Calculated properties

Formula & Symmetry & System & Method & Remark & Result & measured \\
\hline
AlWO4 & Cm & - & r²SCAN & - & density 7.477 g/cm³; mean distance to the nearest neighbour 1.911 Å; lattice constant a 13.01 Å; lattice constant b 5.770 Å; lattice constant c 9.186 Å; β of the conventional cell 134.9 ° & AlWO4 (C2/m): density = 7.69 g/cm³ (single crystal) \\
NpS (neptunium monosulfide) & Fm-3m & - & PBEsol & - & density 11.25 g/cm³; mean distance to the nearest neighbour 2.708 Å; lattice constant a 5.416 Å; mean distance from the S site to its 6 nearest neighbours 2.708 Å & a = 5.527 Å (NaCl type, 298 K) \\
Al8NiTa2Ti & Pmm2 & - & r²SCAN & - & density 6.249 g/cm³; mean distance to the nearest neighbour 2.667 Å; lattice constant a 3.916 Å; lattice constant b 3.918 Å; lattice constant c 11.85 Å; mean distance from the Ni site to its 12 nearest neighbours 2.722 Å & - \\
Ni5CrTi6 & Cmmm & - & r²SCAN & - & density 6.550 g/cm³; mean distance to the nearest neighbour 2.562 Å; lattice constant a 4.256 Å; lattice constant b 12.69 Å; lattice constant c 5.938 Å; mean distance from the Ni site to its 8 nearest neighbours 2.593 Å & - \\
Nb12As3P & Fm-3 & - & r²SCAN & - & density 8.561 g/cm³; mean distance to the nearest neighbour 2.620 Å; lattice constant a 10.21 Å; mean distance from the Nb site to its 14 nearest neighbours 2.966 Å & - \\
AuAgC4P4 & P2/c & - & PBEsol & - & density 3.458 g/cm³; mean distance to the nearest neighbour 1.711 Å; lattice constant a 6.165 Å; lattice constant b 5.112 Å; lattice constant c 14.81 Å; β of the conventional cell 101.3 ° & - \\
Nb2SrCa3O9 & P-3m1 & - & r²SCAN & - & density 3.961 g/cm³; mean distance to the nearest neighbour 2.083 Å; lattice constant a 5.664 Å; lattice constant c 8.114 Å; mean distance from the Sr site to its 6 nearest neighbours 2.424 Å & - \\
AlCd7 & Fm-3m & - & r²SCAN & - & density 7.963 g/cm³; mean distance to the nearest neighbour 3.107 Å; lattice constant a 8.789 Å; mean distance from the Cd site to its 12 nearest neighbours 3.107 Å & - \\
Ti2CoNi & I4/mmm & - & PBEsol & - & density 6.875 g/cm³; mean distance to the nearest neighbour 2.490 Å; lattice constant a 3.692 Å; lattice constant c 15.13 Å; mean distance from the Ni site to its 4 nearest neighbours 2.563 Å & - \\
Rh3Hf2Y2 & R-3m & - & r²SCAN & - & density 9.474 g/cm³; mean distance to the nearest neighbour 2.798 Å; lattice constant a 4.548 Å; lattice constant c 24.76 Å; mean distance from the Rh site to its first shell of neighbours 2.976 Å & - \\
Cu2ZnGeS4 & Aem2 & - & HSE06 & - & density 4.321 g/cm³; mean distance to the nearest neighbour 2.261 Å; lattice constant a 7.570 Å; lattice constant b 7.572 Å; lattice constant c 10.55 Å & Cu2ZnGeS4 (tetragonal): density = 4.3561 g/cm³ (from lattice parameters, X-ray) \\
CAtN & R3m & - & HSE06+D3 & - & density 4.450 g/cm³; mean distance to the nearest neighbour 1.488 Å; lattice constant a 7.222 Å; lattice constant c 5.849 Å; mean distance from the At site to its first shell of neighbours 2.150 Å & - \\
GaCuMn2 & F-43m & - & PBEsol & - & density 8.274 g/cm³; mean distance to the nearest neighbour 2.512 Å; lattice constant a 5.801 Å; mean distance from the Ga site to its 8 nearest neighbours 2.512 Å & - \\
ReRb2F6 & P-3m1 & - & PBEsol & - & density 5.281 g/cm³; mean distance to the nearest neighbour 2.177 Å; lattice constant a 6.002 Å; lattice constant c 4.749 Å; mean distance from the Rb site to its 12 nearest neighbours 3.004 Å & a = 6.01, c = 4.77 Å (trigonal) \\
BiCrO3 & R3c & - & r²SCAN & not the ground state & density 8.559 g/cm³; mean distance to the nearest neighbour 2.051 Å; lattice constant a 5.536 Å; lattice constant c 13.55 Å; mean distance from the Cr site to its 6 nearest neighbours 2.001 Å & BiCrO3 (perovskite, C2/c): density = 8.715 g/cm³ (from unit-cell volume) \\
GeAs2Te4 & R-3m & R-3m-type order, 20% pairs of dissimilar atoms & r2SCAN+rVV10 & - & density 6.208 g/cm³; mean distance to the nearest neighbour 2.840 Å; lattice constant a 4.080 Å; lattice constant c 81.59 Å & GeAs2Te4 (trigonal, R-3m): density = 6.26 g/cm³ (X-ray density) \\